{"formula": "Fe₃Au₅", "sg": "P2/m", "xc": "PBEsol", "electronic density of states near the Fermi level (within about 0.4 eV) [states/eV per atom]": 0.718, "spin polarization near the Fermi level [%]": -61.93, "largest local magnetic moment (spin contribution) [μB]": 2.945}
{"formula": "CsNaF2", "sg": "R-3m", "case": "(11-20) surface, 5.7 Å film", "xc": "PBE", "surface energy σ [J/m²]": 0.19}
{"formula": "LuNbSe4", "sg": "P-6m2", "case": "Ta substituting for Nb, under -1% of biaxial strain in the (0001) plane, 1 in 4", "xc": "MACE-MPA-0 (machine-learned potential)", "remark": "doubtful: it includes the strain energy of another functional's geometry", "substitution energy E_sub [eV]": -0.01}
{"formula": "La₂CdSnO₆", "sg": "P2₁/c", "xc": "PBEsol", "V/N [Å3/atom]": 14.1}
{"formula": "(112̄0) PtCoO₂ delafossite surface", "case": "4.2 Å thin film", "xc": "LDA", "net magnetization [μB per atom]": 0.30}
{"formula": "orthorhombic TiNiSi", "sg": "Pnma", "case": "Ga substituting for Si, 25% Ga", "xc": "PBE", "electronic density of states near the Fermi level (within about 0.4 eV) [states/eV per atom]": 0.631}
{"formula": "MoWS4", "sg": "C2/m", "case": "sheet, 2 layers", "xc": "r2SCAN", "E_vac − E_CBM [eV]": 4.18}
{"formula": "(101) ThBiSe surface", "sg": "P4/nmm", "case": "11.6 Å thin film", "xc": "PBEsol", "WF [eV]": 3.99}
{"formula": "(001) Ni₂Cu₃ surface", "sg": "Immm", "case": "19.0 Å thin film", "xc": "PBEsol", "electronic density of states near the Fermi level (within about 0.2 eV) [states/eV per atom]": 1.047, "largest local magnetic moment (spin contribution) [μB]": 0.437}
{"formula": "InAlBN₃", "sg": "Cm", "xc": "MACE-MPA-0 (machine-learned potential)", "B_0 [GPa]": 145}
{"formula": "(110) tetragonal rutile SnO₂ surface", "case": "13.5 Å thin film", "xc": "LDA", "remark": "doubtful: it includes the strain energy of another functional's geometry", "surface energy σ [J/m²]": 1.34}
{"formula": "Ag₅HgSn₂", "sg": "Pm", "case": "substitutional Pb impurity at the Ag site (site 5 of 5), 20% Pb substitution", "xc": "r2SCAN+SOC", "electronic density of states near the Fermi level (within about 0.4 eV) [states/eV per atom]": 0.353}
{"formula": "Li4PCl", "sg": "R-3m", "xc": "MACE-MPA-0+D3(BJ) (machine-learned potential)", "V/N [Å3/atom]": 16.1}
{"formula": "Al₃BiAsSb", "sg": "P3m1", "case": "substitutional Pb impurity at the Al site (next to 1 As and 3 Sb), sublattice concentration 1/12", "xc": "PBEsol+D3(BJ)", "calculated electronic gap between occupied and empty levels [eV]": 0.000}
{"formula": "Ag2Al2SeS3", "sg": "C2", "xc": "LDA", "formation enthalpy [eV per atom]": -0.80}
{"formula": "zinc-blende InSb", "sg": "F-43m", "case": "(110) surface, 9.3 Å film", "xc": "r2SCAN", "E_vac − E_CBM [eV]": 3.79, "observed": "electron affinity = 4.59 eV (single crystal, (110) face, photoelectric threshold minus gap)"}
{"formula": "SbGaSe₂Te", "sg": "Cm", "case": "2D slab, 2L", "xc": "r2SCAN+D3(BJ)", "electronic density of states near the Fermi level (within about 0.2 eV) [states/eV per atom]": 0.099}
{"formula": "zinc blende GaN", "case": "neutral N vacancy defect, supercell size: 32 atoms, chemical potential limit: Ga-rich", "xc": "SevenNet-0 (machine-learned potential)", "E_form [eV]": 3.27}
{"formula": "(112̄0) WC-type NbN surface", "case": "14.8 Å thin film", "xc": "PBE", "WF [eV]": 4.09, "observed": "NbN (phase not stated): work function = 3.92 eV"}
{"formula": "ordered In₁.₅Al₀.₅O₃", "sg": "R3", "case": "neutral In vacancy defect (site 1 of 3), 40-atom supercell", "xc": "PBE", "net spin magnetisation per cell [μB]": 2.998, "largest local magnetic moment (spin contribution) [μB]": 0.356}
{"formula": "TaWMo₂Si₈", "sg": "Cmm2", "xc": "PET-OMat-S (machine-learned potential)", "remark": "without LO-TO splitting", "highest-frequency Γ mode without LO–TO splitting [cm^-1]": 408}
{"formula": "ScV₄N₅", "sg": "P4/mmm", "case": "neutral N vacancy defect (3-fold site), pure-element reservoirs, 30-atom supercell", "xc": "PET-OMat-S (machine-learned potential)", "E_form [eV]": 3.43}
{"formula": "ordered Ba₀.₅Sr₀.₅PbO₃", "sg": "Imm2", "xc": "r2SCAN", "mean nearest-neighbour (NN) distance of strontium for a coordination number of 5 [Å]": 2.590}
{"formula": "CuCr₂Se₄", "sg": "I4₁/amd", "case": "substitutional Al impurity at the Cu site, sublattice concentration 1/4", "xc": "PBEsol", "electronic density of states near the Fermi level (within about 0.4 eV) [states/eV per atom]": 0.254, "spin polarization near the Fermi level [%]": 73.08, "net spin magnetisation per cell [μB]": 22.09, "largest local magnetic moment (spin contribution) [μB]": 2.690}
{"formula": "Mo₃CrN₄", "sg": "P3̄m1", "case": "neutral Mo vacancy defect (site 1 of 2), 32-atom supercell", "xc": "PBEsol", "remark": "doubtful", "mean radial shift ⟨Δr⟩ of the defect's first neighbours (negative if inward) [Å]": 0.023, "greatest distance moved by any host atom [Å]": 0.170}
{"formula": "(100) Fe₂InSb surface", "sg": "P2₁", "case": "10.0 Å thin film", "xc": "PBE", "net magnetization [μB per atom]": 1.08}
{"formula": "(112̄0) RuIr surface", "sg": "R3̄m", "case": "8.1 Å thin film", "xc": "PBEsol", "WF [eV]": 4.70}
{"formula": "BiSb₃Se₂Te₄", "sg": "Cm", "xc": "PBE+D3(BJ)", "lattice constant a [Å]": 19.79, "lattice parameter b [Å]": 4.215, "lattice constant c [Å]": 7.310, "density [g/cc]": 6.821, "mean nearest-neighbour distance [Å]": 2.988, "β (conventional cell) [deg]": 97.03}
{"formula": "Ge5HfN8", "sg": "Pm", "case": "S substituting for N (site 1 of 8), 1 in 16", "xc": "SevenNet-l3i5 (machine-learned potential)", "substitution energy E_sub [eV]": 0.85}
{"formula": "ordered Al₀.₂₅In₀.₂₅Ga₀.₅P", "sg": "I4̄2m", "xc": "GW (G0W0 from PBE)", "calculated E_g [eV]": 2.10}
{"formula": "GeSi₂", "sg": "P1̄", "case": "neutral Si vacancy defect (site 3 of 4), 24-atom supercell", "xc": "TPSS", "remark": "doubtful", "net spin magnetisation per cell [μB]": 0.111, "largest local magnetic moment (spin contribution) [μB]": 0.019}
{"formula": "ordered Ga₀.₈Al₀.₂P", "sg": "I4̄m2", "xc": "PBEsol", "remark": "without LO-TO splitting", "highest-frequency Γ mode without LO–TO splitting [cm^-1]": 455}